Compound & Space group & Functional & Energy of mixing from ScAl3O6 and ScIn3O6 in the Cm structure [meV/atom] \\
\hline
monoclinic ScAl$_{2}$InO$_{6}$ & Cm, #8 & DFT (PBEsol) & 34.80 \\